First-principles data

- BaLuAgTe3 (No. 63): r²SCAN+rVV10 enthalpy of formation -1.42 eV per atom
- GeSi3O7 (No. 145): HSE06 enthalpy of formation -2.56 eV per atom
- Hf2Ta3CuC4N2 (No. 166): r2SCAN enthalpy of formation -0.84 eV per atom
- Y4HfNb2O12 (C2/m): r2SCAN enthalpy of formation -3.57 eV per atom
- CuSc2Hf2N5 (No. 166): r2SCAN enthalpy of formation -1.73 eV per atom
- PbMg7S8 (No. 216): HSE06 enthalpy of formation -1.37 eV per atom
- Na2MgSbBr (No. 129): optB86b-vdW enthalpy of formation -0.95 eV per atom
- Ba3Cu2ScInO5Te2 (No. 12): HSE06 enthalpy of formation -2.10 eV per atom
- Ni6PtGe (No. 123): r2SCAN enthalpy of formation -0.12 eV per atom
- chalcopyrite zinc silicon arsenide: HSEsol enthalpy of formation -0.28 eV per atom; vs experimental value: formation enthalpy -92.9 kJ/mol
- TiBr2 (titanium dibromide) (No. 160): rev-vdW-DF2 enthalpy of formation -1.18 eV per atom; vs experimental value: TiBr2 (P-3m1): formation enthalpy -402 kJ/mol (298 K)
- FeSiTe3 (No. 148): r²SCAN+rVV10 enthalpy of formation -0.04 eV per atom
- RbAu (Cmcm): optB86b-vdW enthalpy of formation -0.30 eV per atom
- Tl2Sc4N3 (P-3m1): r2SCAN enthalpy of formation -1.47 eV per atom
- CaMg3ScO4N (No. 160): r2SCAN enthalpy of formation -2.76 eV per atom
- SiTeS (No. 2): r²SCAN+D4 enthalpy of formation -0.40 eV per atom
- Ta6PdSbSe (No. 99): rev-vdW-DF2 enthalpy of formation -0.26 eV per atom
- Al7CrTa16O48 (No. 65): r2SCAN enthalpy of formation -3.04 eV per atom
- Pd2AlGe2 (No. 164): r2SCAN enthalpy of formation -0.29 eV per atom
- Si2OTeF4 (No. 63): r²SCAN+rVV10 enthalpy of formation -2.65 eV per atom
- NaTa4Sb2 (No. 139): r²SCAN+rVV10 enthalpy of formation -0.24 eV per atom
- Ca2LaZn2Si2O8(AsO4) (No. 142): r2SCAN enthalpy of formation -2.69 eV per atom
- Ag2Al2TeSe3 (No. 5): r²SCAN+rVV10 enthalpy of formation -0.62 eV per atom
- trirutile-type Al2TeO6: r²SCAN+rVV10 enthalpy of formation -2.48 eV per atom